copper metavanadate [P-1] by Boltzmann equation in the hybrid HSE06 → share of the lattice thermal conductivity that is tunnelling between modes in HSE06 at 300 K 10.2 %, mean width of the phonons, as a share of their frequency, in HSE06 at 300 K 3.2 %